DFT results

- gaseous SH, name: sulfanyl radical: ωB97M-V without VV10//ωB97X-D3(BJ) (remark: not checked against measurements) mean electronic polarisability at zero frequency 3.38 Å3
- gaseous SbCl2, name: antimony dichloride: ωB97M-V without VV10//ωB97X-D3(BJ) (remark: not checked against measurements) mean electronic polarisability at zero frequency 10.4 Å3
- gaseous WI, name: tungsten monoiodide: ωB97M-V without VV10//ωB97X-D3(BJ) (remark: not checked against measurements) mean electronic polarisability at zero frequency 13.8 Å3
- gaseous Rh(OH)2, name: dihydroxorhodium: ωB97M-V without VV10//ωB97X-D3(BJ) (remark: not checked against measurements) mean electronic polarisability at zero frequency 6.76 Å3